SiCl2N(C(CH3)(NCH(CH3)2))(CH(CH3)2) on the Co/Si-terminated CoSi2(110) surface by rev-vdW-DF2 -> nearest surface Si distance from adsorbate N 1.92 Å, nearest surface Co distance from adsorbate N 2.13 Å, nearest surface Co distance from adsorbate Si 2.18 Å, longest carbon-carbon bond length in the adsorbate 1.53 Å, length of the longest C-N bond within the adsorbed species 1.53 Å, r(N–Si) within the adsorbate 1.90 Å